Computed values

Task: estimate the MS-PBEl result for a (11-20) slab of rhombohedral Ba3As (#166) (4.6 Å thick).
Answer: work function 2.04 eV

Task: estimate the MS-B86bl result for a (10-10) slab of hexagonal ZrRuAl (#189) (14.7 Å thick).
Answer: work function 3.77 eV

Q: What does DFT-PBEsol give for a (110) slab of Co2GaAl (t ≈ 8 Å, outermost Al atoms replaced with Hf)?
A: The work function is 4.37 eV.

Task: estimate the TM result for the (110) surface of PdAl4Si (I41/amd) (8.4 Å film).
Answer: work function 4.44 eV

Task: estimate the mBEEF result for the (100) surface of Zr4PtGa (I422) (13.3 Å film).
Answer: work function 3.21 eV

Q: What does optB86b-vdW give for a (100) slab of tetragonal ScRu2P2 (#139) (7.9 Å thick)?
A: The work function is 4.65 eV.

Q: What does DFT (LDA) give for a (001) slab of Pt6Ni2Al (~8 Å thick, indexed on the ordered crystal's axes, outermost Pt replaced by Rh)?
A: The work function is 5.13 eV.

Q: What does DFT-r2SCAN give for the (001) surface of RuRh5Al6 (Immm) (6.3 Å film)?
A: The work function is 4.73 eV.

Task: estimate the DFT-r2SCAN result for a (110) slab of cubic CuZnAs (#216) (8.1 Å thick) (remark: doubtful).
Answer: work function 4.55 eV

Q: What does OFR2 give for a (101) slab of tetragonal Ir2PdGa3 (#123) (14.0 Å thick)?
A: The work function is 4.32 eV.

Q: What does N12 give for a two-dimensional structure of rhombohedral SnAsSe3 (#160) (2-layer slab)?
A: The work function is 4.77 eV.

Task: estimate the DFT-PBEsol result for a (111) slab of SrTl3 (t ≈ 8 Å, outermost Sr atoms replaced with Ca).
Answer: work function 3.55 eV

Q: What does DFT-r2SCAN give for a (010) slab of orthorhombic La3Ir3Ga2 (#63) (11.8 Å thick)?
A: The work function is 2.89 eV.

Q: What does DFT-HSE06 give for a (110) slab of orthorhombic SrCaInN (#63) (10.6 Å thick)?
A: The work function is 2.62 eV.

Q: What does r²SCAN+SOC give for the (110) surface of SrAuAg (Pnma) (6.0 Å film)?
A: The work function is 3.44 eV.

Q: What does DFT (LDA) give for a (11-20) slab of hexagonal Mo3Ru2Ni (#187) (8.2 Å thick)?
A: The work function is 4.04 eV.

Task: estimate the BEEF-vdW result for the (110) surface of Ti4AgZn (P4/mmm) (8.3 Å film).
Answer: work function 4.25 eV

Q: What does DFT-HSE06 give for a (110) slab of monoclinic Pt2AgB (#11) (12.5 Å thick)?
A: The work function is 4.97 eV.

Task: estimate the DFT (LDA) result for a (11-20) slab of Pt7Ni2 (roughly 7 Å in thickness, a {211} face of the cubic parent, outermost platinum substituted with palladium).
Answer: work function 5.36 eV

Q: What does DFT-PBEsol give for a (100) slab of SmCoGe (t ≈ 11 Å, outermost Ge atoms replaced with Pb) (remark: doubtful)?
A: The work function is 4.13 eV.

Q: What does DFT-r2SCAN give for a neutral vacancy on the tantalum sublattice (14-fold site) in a sheet of Ta2Se (simulation box of 54 atoms) (remark: doubtful)?
A: The work function is 3.79 eV.

Task: estimate the DFT-HSE06 result for the (11-20) surface of Ti2GaC MAX phase (P63/mmc) (4.6 Å film).
Answer: work function 3.64 eV

Q: What does DFT-HSE06 give for the (0001) surface of Mg2In3 (R-3m) (12.2 Å film)?
A: The work function is 4.14 eV.

Task: estimate the DFT-PBEsol result for the (001) surface of ScPdIn2 (Cmcm) (10.9 Å film) (remark: doubtful: the differences between the cells may be largely numerical noise or rounding).
Answer: work function 4.03 eV

Q: What does DFT-r2SCAN give for a (001) slab of Au2Cu (t ≈ 11 Å, outermost Au atoms replaced with Zn)?
A: The work function is 3.71 eV.

Task: estimate the r²SCAN+D3(BJ) result for a two-dimensional structure of monoclinic ZrVSe4 (#10) (1 monolayer).
Answer: work function 5.80 eV

Task: estimate the DFT-PBEsol result for the (100) surface of FePtPdNi (I-4m2) (5.7 Å film).
Answer: work function 4.98 eV

Q: What does DFT-r2SCAN give for a (11-20) slab of rhombohedral BaLa2Co (#166) (6.0 Å thick)?
A: The work function is 2.38 eV.

Task: estimate the PBEsol+D3(BJ) result for a (101) slab of tetragonal Au5Ag4Ge (#123) (8.6 Å thick).
Answer: work function 4.62 eV

Q: What does DFT-r2SCAN give for a (10-10) slab of hexagonal Y3ZnGa3Ge2 (#189) (12.2 Å thick)?
A: The work function is 2.98 eV.

Q: What does r²SCAN+rVV10 give for a (110) slab of tetragonal IrCo2Al (#123) (9.2 Å thick)?
A: The work function is 4.71 eV.

Task: estimate the mBEEF result for a (11-20) slab of trigonal RuCo2Ag (#156) (7.9 Å thick).
Answer: work function 4.30 eV